{"compound": "KAg2BS3", "space_group": "Pmmn", "system": "gap: HSE06, wavelength: 589, thickness: 500", "method": "r2SCAN+rVV10 with independent particles and HSE06's gap", "high-frequency dielectric constant ε_∞ in the independent-particle approximation": 5.21}
{"compound": "hexagonal Ca2Sn", "space_group": "No. 194", "lab value": "Ca2Sn (Pnma): density 3.47 g/cm³ (single crystal, 273 K)", "method": "r²SCAN", "mass per unit volume [g cm⁻³]": 3.67, "decomposition energy ΔE_d (compound minus competing phases) [meV atom⁻¹]": 18, "atomisation energy per atom [eV atom⁻¹]": 3.22, "DOS(E_F) [per eV per atom]": 0.09}